Computed values

| Crystal | Space group | Functional | Remark | Formation energy from the elements [eV atom⁻¹] |
|---|---|---|---|---|
| In7PAs6 | #160 | r2SCAN | - | -0.38 |
| Cu3Ni | #123 | LDA | doubtful: it includes the strain energy of another functional's geometry | 0.02 |
| TiTaHfAl5 | P4/mmm | PBEsol | - | -0.36 |
| ordered Cd0.5Zn0.5S0.875Se0.125 | #156 | BLYP | doubtful: it includes the strain energy of another functional's geometry | -0.71 |
| ordered Ba0.25Sr0.75O | #65 | HSE06 | - | -2.73 |
| WV3Si3Ge | Pm | PET-OMat-S (machine-learned potential) | - | -0.19 |
| AlGa2In3P6 | #25 | r2SCAN | - | -0.46 |
| Sn11C | #156 | HSE06 | - | 0.38 |